DFT results

vdW-DF-C09 run on Cu2Mo (space group I4/mmm) finished: mean atomic volume = 12.7 Å^3/atom
r²SCAN run on O6PbSnTi2 (space group Amm2), +1.2% biaxial strain in the (001) plane finished: (001) out-of-plane strain = -2.804 %
PET-MAD-S 1.6 (machine-learned potential) run on ordered Rh3As1.5P0.5 (space group Fmm2) finished: bulk modulus B_0 = 188 GPa
PBEsol run on Bi2AsN (space group P4/mmm) finished: density = 9.711 g/cc, mean nearest-neighbour (NN) spacing = 2.778 Å, cell parameter a = 3.950 Å, unit-cell parameter c = 5.555 Å, mean Bi-site bond distance (CN = 6) = 2.788 Å
HSE06 run on CdZnO2 (space group P63/mmc) finished: theoretical smallest direct gap = 1.851 eV
r²SCAN run on C2CuGaHf4 (space group P-6m2) finished: mean atomic volume = 15.8 Å^3/atom
PBEsol run on CuAg7Ge (space group Imm2) finished: mean atomic volume = 16.1 Å^3/atom
r2SCANh run on ordered Cd0.75Hg0.25S0.25Te0.75 (space group Pm), at 1.5 GPa finished: mean atomic volume = 31.5 Å^3/atom
HSE03 run on yttrium monocarbide (YC) (space group R-3m) finished: mean atomic volume = 16.4 Å^3/atom
r²SCAN run on AlTiZr2 (space group I4/mmm) finished: electron-phonon resistivity at 300 K = 45.8 μΩ cm
MACE-MPA-0 (machine-learned potential) run on Al3Hf2Pd (space group R-3m) finished: bulk modulus B_0 = 136 GPa
r2SCAN+SOC run on Al5Ir3 (space group P2/m), on the lattice of Ag3Al5 finished: mean density of states in a window of roughly ±0.2 eV centred on E_F = 0.429 states/eV per atom